Cr substituting for Si in tetragonal SiS2 (space group I-42d) (1 in 8) was studied in HSE03, where its calculated gap between filled and empty levels equals 1.327 eV.